Simulation summary

We ran PBEsol ΔSCF on r2SCAN+rVV10 geometries on a surface Al atom (bonded to 6 Ru and 3 Al, and to Mo of the adsorbate; 0.2 Å below the adsorbate-free surface's top heavy atom) beside intact adsorbed MoOCl4 on pristine RuAl (110) facet (adsorbate coverage of 1.00 per nm²) (remark: its lab check passed, but had no case like this; at best metastable, as a reacted form is lower) and found that its XPS chemical shift of Al 2p3/2 from the substrate component is 0.10 eV.

When a surface Al atom (bonded to 4 O, and to C of the adsorbate; 1.7 Å below the adsorbate-free surface's top heavy atom) beside intact adsorbed 1,3-dimethylimidazol-2-ylidene on a-Al2O3 functionalized with OH at 7.2 groups/nm² (adsorbate coverage of 0.90 per nm²) is calculated with HSE06 ΔSCF on r2SCAN+rVV10 geometries (remark: one small patch, and a learned potential made the glass; the surface is metastable, as it has a lower form), the XPS chemical shift of Al 2p3/2 from the substrate component is 0.41 eV.

We ran RPBE ΔSCF on r2SCAN+rVV10 geometries on a surface Al atom (bonded to 6 Ni and 4 Al, and to Cl of the adsorbate; level with the adsorbate-free surface's top heavy atom) beside reacted SiHCl3 (split into Cl2HSi (on Ni) and Cl (on Al and Ni)) on bare NiAl(110) (coverage 1.08 per nm²) (remark: its lab check passed, but had no case like this; other products may be lower) and found that its XPS chemical shift of Al 2p3/2 from the substrate component is 0.49 eV.

We ran HSE06 ΔSCF on r2SCAN+rVV10 geometries on an Al atom (bonded to 3 N, and to Si of the surface) of intact adsorbed Al(NMe2)3 on bare Si(100), with buckled dimers (p(2×2)) (coverage 0.85 per nm²) (remark: not checked against measurements) and found that its core-level Al 2p3/2 binding-energy shift (relative to Al bonded to 3 N in gaseous Al(NMe2)3) is 0.36 eV.

When an Al atom (bonded to 3 C, and to O of the surface) of intact adsorbed AlEt3 on α-cristobalite SiO2(101) slab terminated by 2.4 Me3SiO and 2.4 OH groups per nm² of surface (adsorbate coverage of 0.61 per nm²) is calculated with PBEsol ΔSCF on r2SCAN+rVV10 geometries (remark: not checked against measurements; one of several forms of this termination), the ΔBE(Al 2p3/2) relative to Al bound to 3 C in TEAl vapor is -2.07 eV.

When an Al atom (bonded to 3 Cl, and to 3 O of the surface) of intact adsorbed AlCl3 on (0001) face of SiC (4H polytype) bearing one OH per uppermost Si atom (adsorbate coverage of 1.02 per nm²) is calculated with r2SCAN ΔSCF on r2SCAN+rVV10 geometries (remark: not checked against measurements; an idealized termination), the ΔEB(Al 2p3/2) relative to Al bound to 3 Cl in AlCl3(g) is -2.84 eV, the initial-state term of ΔEB(Al 2p3/2) relative to Al attached to 3 Cl in AlCl3 gas is -1.45 eV and the final-state contribution to the Al 2p3/2 core-level shift relative to Al bonded to 3 Cl in gas-phase AlCl3 is -1.39 eV.

We ran PBEsol ΔSCF on r2SCAN+rVV10 geometries on an Al atom (bonded to 2 C and Cl, and to O of the surface) of intact adsorbed AlMe2Cl on bare MgO(100) (coverage 0.71 per nm²) (remark: not checked against measurements) and found that its ΔBE(Al 2p3/2) vs. Al bonded to 2 C and Cl in AlMe2Cl(g) is -2.86 eV.

When a surface Al atom (bonded to 3 N, and to Cl of the adsorbate; level with the adsorbate-free surface's top heavy atom; Al-N 1.79 to 1.92 Å, Al-adsorbate Cl 2.51 Å) beside reacted AlCl3 (split into AlCl2 (on Al and N) and Cl (on Al)) on pristine AlN (10-10) facet (adsorbate coverage of 1.08 per nm²) is calculated with HSE06 ΔSCF on r2SCAN+rVV10 geometries (remark: its lab check passed, but had no case like this; other products may be lower), the XPS chemical shift of Al 2p3/2 from the substrate component is 0.79 eV.